H/Ge2/CN film carrying 1.45×10¹³ holes/cm² under 3% tension; r²SCAN; band gap change due to the Stark effect: -34 meV; gate bias (VG): -1.45 V
H|Si2Ge1|F at −2.3% strain with 15×10¹² electrons per cm²; our DFT code (LDA, rigid bands); band gap change due to the Stark effect: -95 meV
H|Si1Ge1|H at −1% strain with 6×10¹² electrons per cm²; our DFT code (LDA, rigid bands); band gap change due to the Stark effect: -56 meV; gate bias (VG): 1.42 V; capacitance-equivalent oxide thickness: 1.75 nm
F|Si3|CH3 at +1.5% strain with 17×10¹² holes per cm²; VASP (PBE, rigid bands); band gap change due to the Stark effect: 16 meV
H|Si1Ge1Si2|H at +3% strain with 11×10¹² electrons per cm²; our DFT code (LDA, charged gate); band gap change due to the Stark effect: 4 meV; gate bias (VG): 1.26 V; capacitance-equivalent oxide thickness: 1.81 nm
H|Si1Ge1|CN at −1.5% strain with 20×10¹² electrons per cm²; VASP (PBE, rigid bands); band gap change due to the Stark effect: -78 meV; capacitance-equivalent oxide thickness: 1.66 nm